Calculated properties

Gd2ThP3 (space group Immm), 155Gd Mössbauer spectroscopy by r²SCAN => Gd IS (vs. SmPd3 source) 0.54 mm/s, quadrupole coupling eQV_zz at the Gd site -0.27 mm/s, gadolinium electric field gradient (Vzz) -0.62 ×10²¹ V/m², ηQ(Gd) 0.94
CsGdBeF6 (space group P21/m), 155Gd Mössbauer spectrum by r²SCAN => Gd IS (vs. SmPd3 source) 0.62 mm/s, quadrupole coupling eQV_zz at the Gd site 3.28 mm/s, gadolinium electric field gradient (Vzz) 7.45 ×10²¹ V/m², ηQ(Gd) 0.84
SrGdCuSe3 (space group Pnma), 155Gd Mössbauer spectrum by r²SCAN+rVV10 => Gd IS (vs. SmPd3 source) 0.55 mm/s, quadrupole coupling eQV_zz at the Gd site -0.58 mm/s, gadolinium electric field gradient (Vzz) -1.32 ×10²¹ V/m², ηQ(Gd) 0.46
GdAl22O34 (space group P-1), 155Gd Mössbauer spectroscopy by r²SCAN => Gd IS (vs. SmPd3 source) 0.61 mm/s, quadrupole coupling eQV_zz at the Gd site -11.05 mm/s, gadolinium electric field gradient (Vzz) -25.1 ×10²¹ V/m², ηQ(Gd) 0.23
Cs2KGdI6 (space group Fm-3m), 155Gd Mössbauer spectroscopy by r²SCAN+rVV10 => Gd IS (vs. SmPd3 source) 0.52 mm/s, quadrupole coupling eQV_zz at the Gd site 0.00 mm/s
GdPdSb (space group P63mc), 155Gd Mössbauer spectroscopy by r²SCAN => Gd IS (vs. SmPd3 source) 0.51 mm/s, quadrupole coupling eQV_zz at the Gd site 1.13 mm/s, gadolinium electric field gradient (Vzz) 2.56 ×10²¹ V/m², ηQ(Gd) 0.00
GdHBrF (space group R-3m), 155Gd Mössbauer spectrum by r²SCAN+rVV10 => Gd IS (vs. SmPd3 source) 0.61 mm/s, quadrupole coupling eQV_zz at the Gd site 2.70 mm/s, gadolinium electric field gradient (Vzz) 6.13 ×10²¹ V/m², ηQ(Gd) 0.00
GdThB8 (space group Cmmm), 155Gd Mössbauer spectroscopy by r²SCAN => Gd IS (vs. SmPd3 source) 0.68 mm/s, quadrupole coupling eQV_zz at the Gd site -2.49 mm/s, gadolinium electric field gradient (Vzz) -5.65 ×10²¹ V/m², ηQ(Gd) 0.93
RbK2GdNb2O8 (space group P-3m1), 155Gd Mössbauer spectrum by r²SCAN => Gd IS (vs. SmPd3 source) 0.50 mm/s, quadrupole coupling eQV_zz at the Gd site -3.10 mm/s, gadolinium electric field gradient (Vzz) -7.04 ×10²¹ V/m², ηQ(Gd) 0.00
GdMg2Ag (space group Fm-3m), 155Gd Mössbauer spectroscopy by r²SCAN => Gd IS (vs. SmPd3 source) 0.46 mm/s, quadrupole coupling eQV_zz at the Gd site 0.32 mm/s, gadolinium electric field gradient (Vzz) 0.72 ×10²¹ V/m², ηQ(Gd) 0.00
GdBi3O4Cl4 (space group Pmm2), 155Gd Mössbauer spectroscopy by r²SCAN+rVV10 => Gd IS (vs. SmPd3 source) 0.56 mm/s, quadrupole coupling eQV_zz at the Gd site 4.06 mm/s, gadolinium electric field gradient (Vzz) 9.23 ×10²¹ V/m², ηQ(Gd) 0.37
Na9GdSi4S12 (space group C2), 155Gd Mössbauer spectroscopy by r²SCAN => Gd IS (vs. SmPd3 source) 0.50 mm/s, quadrupole coupling eQV_zz at the Gd site -2.04 mm/s, gadolinium electric field gradient (Vzz) -4.63 ×10²¹ V/m², ηQ(Gd) 0.02
Na2SrGdF8 (space group I-4m2), 155Gd Mössbauer spectrum by r²SCAN => Gd IS (vs. SmPd3 source) 0.31 mm/s, quadrupole coupling eQV_zz at the Gd site -0.31 mm/s, gadolinium electric field gradient (Vzz) -0.70 ×10²¹ V/m², ηQ(Gd) 0.00
GdWB4 (space group Pbam), 155Gd Mössbauer spectroscopy by r²SCAN => Gd IS (vs. SmPd3 source) 0.53 mm/s, quadrupole coupling eQV_zz at the Gd site -3.57 mm/s, gadolinium electric field gradient (Vzz) -8.12 ×10²¹ V/m², ηQ(Gd) 0.59
GdCu2Si2 (space group I4/mmm), 155Gd Mössbauer spectroscopy by r²SCAN => Gd IS (vs. SmPd3 source) 0.59 mm/s, quadrupole coupling eQV_zz at the Gd site 1.31 mm/s, gadolinium electric field gradient (Vzz) 2.97 ×10²¹ V/m², ηQ(Gd) 0.00
La15GdO24 (space group C2), 155Gd Mössbauer spectrum by r²SCAN => Gd IS (vs. SmPd3 source) 0.53 mm/s, quadrupole coupling eQV_zz at the Gd site -4.68 mm/s, gadolinium electric field gradient (Vzz) -10.6 ×10²¹ V/m², ηQ(Gd) 0.14
GdPd (space group Cmcm), 155Gd Mössbauer spectrum by r²SCAN => Gd IS (vs. SmPd3 source) 0.11 mm/s, quadrupole coupling eQV_zz at the Gd site -1.06 mm/s, gadolinium electric field gradient (Vzz) -2.40 ×10²¹ V/m², ηQ(Gd) 0.45
GdCo12B6 (space group R-3m), 155Gd Mössbauer spectroscopy by r²SCAN => Gd IS (vs. SmPd3 source) 0.48 mm/s, quadrupole coupling eQV_zz at the Gd site -1.30 mm/s, gadolinium electric field gradient (Vzz) -2.96 ×10²¹ V/m², ηQ(Gd) 0.00
GdCuSn (space group P63mc), 155Gd Mössbauer spectroscopy by r²SCAN => Gd IS (vs. SmPd3 source) 0.48 mm/s, quadrupole coupling eQV_zz at the Gd site -1.33 mm/s, gadolinium electric field gradient (Vzz) -3.01 ×10²¹ V/m², ηQ(Gd) 0.00
Na3Gd(BO3)2 (space group P21/c), 155Gd Mössbauer spectroscopy by r²SCAN => Gd IS (vs. SmPd3 source) 0.56 mm/s, quadrupole coupling eQV_zz at the Gd site -2.89 mm/s, gadolinium electric field gradient (Vzz) -6.57 ×10²¹ V/m², ηQ(Gd) 0.47
C6H10GdN3O11P2 (space group C2/c), 155Gd Mössbauer spectroscopy by r²SCAN+rVV10 => Gd IS (vs. SmPd3 source) 0.60 mm/s, quadrupole coupling eQV_zz at the Gd site 2.85 mm/s, gadolinium electric field gradient (Vzz) 6.47 ×10²¹ V/m², ηQ(Gd) 0.97
CsGdCdTe3 (space group Cmcm), 155Gd Mössbauer spectroscopy by r²SCAN+rVV10 => Gd IS (vs. SmPd3 source) 0.55 mm/s, quadrupole coupling eQV_zz at the Gd site 3.00 mm/s, gadolinium electric field gradient (Vzz) 6.81 ×10²¹ V/m², ηQ(Gd) 0.05
Gd2Co2Hg (space group Cmmm), 155Gd Mössbauer spectroscopy by r²SCAN => Gd IS (vs. SmPd3 source) 0.21 mm/s, quadrupole coupling eQV_zz at the Gd site -3.42 mm/s, gadolinium electric field gradient (Vzz) -7.77 ×10²¹ V/m², ηQ(Gd) 0.43